Calculated properties

Crystal  Symmetry  System  Method  Remark  Result  experiment
trigonal MnLaSbO<sub>6</sub>  P312  -  Boltzmann equation in r2SCAN  without scattering by spins  ratio of the best direction's lattice thermal conductivity to the worst's at 300 K by the Boltzmann equation in r2SCAN 1.24; lattice thermal conductivity in its worst direction at 300 K by the Boltzmann equation in r2SCAN 6.99 W/(m K); mean lattice thermal conductivity in r2SCAN at 300 K 8.13 W/(m K)  -
Cd2SeS  P3m1  -  r2SCAN's bands fitted to HSE06's (with spin-orbit coupling)  -  band gap of the bands used, in HSE06 with spin-orbit coupling 1.58 eV  -
cubic Be<sub>3</sub>CdTe<sub>4</sub>  P-43m  -  r2SCAN  -  formation energy -0.42 eV per atom  -
tetragonal Pd<sub>3</sub>Sc<sub>2</sub>Y  P4/mmm  -  r2SCAN  -  formation energy -0.90 eV per atom  -
(10-11) hexagonal Fe<sub>3</sub>Zr surface  P6<sub>3</sub>/mmc  -  r2SCAN  -  surface energy 2.38 J/m²  -
YMg2In3  Pmmm  (103) surface  r2SCAN  -  work function 3.80 eV  -
orthorhombic LaSI  Pbca  -  HSE06+D3  -  theoretical least direct gap 3.01 eV; density 5.44 g/cm³; energy above competing phases -4 meV/atom  density 5.18 g/cm³ (orthorhombic, X-ray density)
(100) monoclinic MnMo<sub>3</sub>B<sub>4</sub> surface  Pm  -  r2SCAN  -  surface energy 2.89 J/m²  -
B2AsP  I-42d  -  r2SCAN's bands fitted to HSE06's (with spin-orbit coupling)  -  band gap of the bands used, in HSE06 with spin-orbit coupling 1.82 eV  -
orthorhombic ThPr<sub>2</sub>S<sub>5</sub>  Pnma  -  r2SCAN  -  density 5.83 g/cm³; energy above competing phases -23 meV/atom  -
monoclinic Ga<sub>2</sub>Si<sub>2</sub>O<sub>7</sub>  C2/c  -  a learned potential, quasi-harmonic to first order, on a structure that the potential relaxed and DFT didn't  -  mean linear thermal expansion at 300 K by a learned potential 2.0 10⁻⁶/K; mean linear thermal expansion from 300 to 1000 K by a learned potential 3.3 10⁻⁶/K; mean Grüneisen parameter at 300 K by a learned potential 0.29; thermal pressure coefficient at 300 K by a learned potential 0.72 MPa/K  -
tetragonal VTiO<sub>4</sub>  I4<sub>1</sub>md  -  r2SCAN+U  -  highest vibration at Γ, without the longitudinal shift 819 cm⁻¹; share of the strongest infrared line in the strength of all 47 %; strength of the strongest infrared line 7351 km/mol per formula unit; strength per volume of all the infrared lines 258.95 km/mol per Å³  -
Cu2HgSiS4  Pmn21  -  r2SCAN+rVV10  -  net magnetic moment 0.00 μB per atom  -
orthorhombic Si<sub>2</sub>Se  Ama2  -  a fit to the RPA's screening (on r2SCAN's bands)  -  inverse range of the screening 1.22 Å⁻¹  -
monoclinic Hf<sub>3</sub>Ca<sub>2</sub>O<sub>8</sub>  C2/m  -  Meep, on r2SCAN with the gap of HSE06  -  efficiency of a flat lens's zone at 365 nm 48.5 %  -
rhombohedral In<sub>2</sub>HgTe<sub>2</sub>  R-3m  -  HSE06  -  complexity factor of the electrons in HSE06 5; electron mass in HSE06, in the lightest direction 0.46 mₑ; electron mass in HSE06, in the heaviest direction 0.55 mₑ; least vertical distance from the electrons' band to the next, near its edge, in HSE06 0.67 eV; assured complexity factor of the electrons in HSE06 5  -